DFT results

- monoclinic Sb5 Sc6 Se1(1 3 1) slab (C2/m, No. 12), Sb5 Sc6 Se1 termination above Sb5 Sc6 Se1: DFT (r2SCAN) work function 3.96 eV
- CuTiPSe5 (P-1), Mg on Cu's site, site 2i at 0.04 0.35 0.37, in the growth that favours it most: r²SCAN+rVV10 with HSE06 band edges formation energy with Fermi level in mid gap 1.24 eV
- alpha-Al2O3 (R-3c), B on Al's site: r²SCAN with HSE06 band edges emission width at 300 K (electron capture at charge +1) 0.82 eV
- hexagonal Ga3 Ti5(101̄1) slab (P6₃/mcm, No. 193), Ti termination above Ga: DFT (r2SCAN) surface energy 2.00 J/m2